{"formula": "free-standing (110) slab of polar orthorhombic (Pca21) ZrO2 with 8 cation layers", "case": "c as the polar axis, uptake of 1 HF per surface in a 37 Å² cell", "xc": "LDA on r2SCAN+rVV10 geometries", "remark": "not checked against measurements; sensitive to the arrangement of H", "magnitude of the vacuum potential step across the slab [eV]": 0.00}